Formula & Space group & Case & Method & mid-gap defect formation energy in the most favourable chemical-potential limit [eV] & Energy to form the interstitial from its elemental reservoir at a mid-gap Fermi level [eV] \\
\hline
K2NiF4-type C2S & I4/mmm, No. 139 & interstitial gallium atom & the study of a defect (r²SCAN, against HSE06's band edges) & 6.87 & 6.87 \\